First-principles data

[scalar-relativistic r2SCAN] isolated neutral V–Re atom pair, lowest electronic state identified: energy of the next electron configuration found above the lowest (0.3 Å apart) = 0.16 eV, energy of the next electron configuration found above the lowest (0.35 Å apart) = 0.47 eV, energy of the next electron configuration found above the lowest (0.4 Å apart) = 0.82 eV, energy of the next electron configuration found above the lowest (0.45 Å apart) = 0.36 eV, energy of the next electron configuration found above the lowest (0.5 Å apart) = 0.03 eV, energy of the next electron configuration found above the lowest (0.6 Å apart) = 0.51 eV
[scalar-relativistic r2SCAN] an isolated pair of neutral B and Tc atoms, lowest electronic state found: energy of the next electron configuration found above the lowest (0.8 Å apart) = 0.70 eV, energy of the next electron configuration found above the lowest (0.9 Å apart) = 0.59 eV, energy of the next electron configuration found above the lowest (1 Å apart) = 0.31 eV, energy of the next electron configuration found above the lowest (1.1 Å apart) = 0.98 eV, energy of the next electron configuration found above the lowest (1.2 Å apart) = 0.98 eV, energy of the next electron configuration found above the lowest (1.5 Å apart) = 0.93 eV
[scalar-relativistic r2SCAN] isolated neutral Co–Kr atom pair, lowest electronic state identified: energy of the next electron configuration found above the lowest (1.5 Å apart) = 0.51 eV, energy of the next electron configuration found above the lowest (1.6 Å apart) = 0.58 eV, energy of the next electron configuration found above the lowest (1.8 Å apart) = 0.29 eV, energy of the next electron configuration found above the lowest (2 Å apart) = 0.07 eV, energy of the next electron configuration found above the lowest (2.2 Å apart) = 0.08 eV, energy of the next electron configuration found above the lowest (2.4 Å apart) = 0.06 eV
[scalar-relativistic r2SCAN] isolated neutral Ca–Ca atom pair, lowest electronic state identified: energy of the next electron configuration found above the lowest (3.25 Å apart) = 0.20 eV, energy of the next electron configuration found above the lowest (3.5 Å apart) = 0.09 eV, energy of the next electron configuration found above the lowest (3.75 Å apart) = 0.34 eV
[scalar-relativistic r2SCAN] an isolated pair of neutral Br and Zr atoms, lowest electronic state found: energy of the next electron configuration found above the lowest (2.2 Å apart) = 0.02 eV
[scalar-relativistic r2SCAN] an isolated pair of neutral Ta and Tl atoms, lowest electronic state found: energy of the next electron configuration found above the lowest (0.5 Å apart) = 0.24 eV, energy of the next electron configuration found above the lowest (0.6 Å apart) = 0.19 eV, energy of the next electron configuration found above the lowest (0.7 Å apart) = 0.15 eV, energy of the next electron configuration found above the lowest (0.8 Å apart) = 0.03 eV, energy of the next electron configuration found above the lowest (0.9 Å apart) = 0.06 eV, energy of the next electron configuration found above the lowest (1 Å apart) = 0.12 eV
[scalar-relativistic r2SCAN] isolated neutral Mg–Pd atom pair, lowest electronic state identified: energy of the next electron configuration found above the lowest (0.25 Å apart) = 0.85 eV, energy of the next electron configuration found above the lowest (0.3 Å apart) = 0.72 eV, energy of the next electron configuration found above the lowest (0.35 Å apart) = 0.66 eV, energy of the next electron configuration found above the lowest (0.4 Å apart) = 0.33 eV, energy of the next electron configuration found above the lowest (0.45 Å apart) = 0.40 eV, energy of the next electron configuration found above the lowest (0.5 Å apart) = 0.24 eV
[scalar-relativistic r2SCAN] isolated neutral Al–Ti atom pair, lowest electronic state identified: energy of the next electron configuration found above the lowest (1.2 Å apart) = 0.54 eV, energy of the next electron configuration found above the lowest (1.3 Å apart) = 0.28 eV, energy of the next electron configuration found above the lowest (1.4 Å apart) = 0.08 eV, energy of the next electron configuration found above the lowest (1.5 Å apart) = 0.09 eV, energy of the next electron configuration found above the lowest (1.6 Å apart) = 0.23 eV, energy of the next electron configuration found above the lowest (1.8 Å apart) = 0.17 eV